First-principles data

| formula | symmetry | method | result |
|---|---|---|---|
| MoN4NbTi2 | P2/m, No. 10 | PET-MAD-S 1.6 (machine-learned potential) | Hill shear modulus 134.6 GPa; VRH-averaged elastic modulus E 348.1 GPa; Poisson's ratio (Hill) 0.293; longitudinal sound speed in the polycrystalline material 8.031 km/s; transverse elastic wave velocity in the polycrystal 4.344 km/s; Debye temperature from elastic wave velocities 671.9 K |
| A-lanthana | - | SevenNet-l3i5 (machine-learned potential) | Hill shear modulus 31.85 GPa; VRH-averaged elastic modulus E 87.24 GPa; elastic stiffness constant C11 190.6 GPa; elastic stiffness constant C12 115.9 GPa; elastic stiffness constant C13 76.32 GPa; elastic stiffness constant C33 127.4 GPa |